DFT results

## orthorhombic BaPb3S4 (space group #65)
DFT (r2SCAN) results
shear modulus (Hill average): 28.25 GPa
Young's modulus (Hill average): 72.20 GPa
Poisson's ratio (Hill average): 0.278
longitudinal speed of sound in a polycrystal: 3.751 km/s
transverse speed of sound in a polycrystal: 2.081 km/s

## rhombohedral RbCuF6 (space group #148), keeping the CsCuF6 lattice
DFT (r2SCAN) results
shear modulus (Hill average): 4.20 GPa
Young's modulus (Hill average): 10.72 GPa
elastic constant C11: 16.11 GPa
elastic constant C12: 5.03 GPa
elastic constant C13: 3.62 GPa
elastic constant C33: 14.99 GPa

## WPO4F (space group C2/c)
PET-OMat-S (machine-learned potential) results
shear modulus (Hill average): 23.50 GPa
Young's modulus (Hill average): 61.59 GPa
Poisson's ratio (Hill average): 0.310
longitudinal speed of sound in a polycrystal: 4.162 km/s
transverse speed of sound in a polycrystal: 2.183 km/s
elastic Debye temperature: 299.3 K

## rhombohedral Mg3In2O6 (space group #160)
SevenNet-l3i5 (machine-learned potential) results
shear modulus (Hill average): 45.76 GPa
Young's modulus (Hill average): 121.2 GPa
elastic constant C11: 194.8 GPa
elastic constant C12: 117.9 GPa
elastic constant C13: 66.91 GPa
elastic constant C33: 163.5 GPa

## Rb2MgZn2S4 (space group C2/m)
SevenNet-0 (machine-learned potential) results
shear modulus (Hill average): 15.26 GPa
Young's modulus (Hill average): 39.17 GPa
Poisson's ratio (Hill average): 0.283
longitudinal speed of sound in a polycrystal: 3.831 km/s
transverse speed of sound in a polycrystal: 2.107 km/s
elastic Debye temperature: 241.2 K

## tetragonal B5N4P (space group #119)
MACE-MPA-0 (machine-learned potential) results
remark: doubtful: it relaxed to a cell whose proportions differ from the given one's by over 8%
shear modulus (Hill average): 208.7 GPa
Young's modulus (Hill average): 515.4 GPa
elastic constant C11: 588.8 GPa
elastic constant C12: 128.2 GPa
elastic constant C13: 222.3 GPa
elastic constant C33: 602.4 GPa

## MoWO5 (space group Amm2)
PET-OMat-S (machine-learned potential) results
shear modulus (Hill average): 77.30 GPa
Young's modulus (Hill average): 202.2 GPa
Poisson's ratio (Hill average): 0.308
longitudinal speed of sound in a polycrystal: 6.775 km/s
transverse speed of sound in a polycrystal: 3.570 km/s
elastic Debye temperature: 492.2 K

## Y5CoLi4 (space group P4/mmm)
PET-OMat-S (machine-learned potential) results
shear modulus (Hill average): 17.71 GPa
Young's modulus (Hill average): 45.71 GPa
elastic constant C11: 61.14 GPa
elastic constant C12: 28.72 GPa
elastic constant C13: 28.07 GPa
elastic constant C33: 41.96 GPa

## TaNi2Al3 (space group P4/mmm)
PET-OMat-S (machine-learned potential) results
shear modulus (Hill average): 75.19 GPa
Young's modulus (Hill average): 194.8 GPa
elastic constant C11: 245.2 GPa
elastic constant C12: 95.45 GPa
elastic constant C13: 138.9 GPa
elastic constant C33: 192.7 GPa

## hexagonal Sn2GeN (space group #194)
MACE-MPA-0 (machine-learned potential) results
shear modulus (Hill average): 9.56 GPa
Young's modulus (Hill average): 27.22 GPa
elastic constant C11: 72.56 GPa
elastic constant C12: 62.41 GPa
elastic constant C13: 51.80 GPa
elastic constant C33: 62.65 GPa

## orthorhombic HfTi3C2N2 (space group #47)
MACE-MPA-0 (machine-learned potential) results
shear modulus (Hill average): 200.1 GPa
Young's modulus (Hill average): 485.0 GPa
Poisson's ratio (Hill average): 0.212
longitudinal speed of sound in a polycrystal: 8.588 km/s
transverse speed of sound in a polycrystal: 5.192 km/s
elastic Debye temperature: 781.3 K

## monoclinic ZrW2MoC4 (space group #12)
MACE-MPA-0 (machine-learned potential) results
shear modulus (Hill average): 143.0 GPa
Young's modulus (Hill average): 367.1 GPa
Poisson's ratio (Hill average): 0.284
longitudinal speed of sound in a polycrystal: 6.468 km/s
transverse speed of sound in a polycrystal: 3.554 km/s
elastic Debye temperature: 529.5 K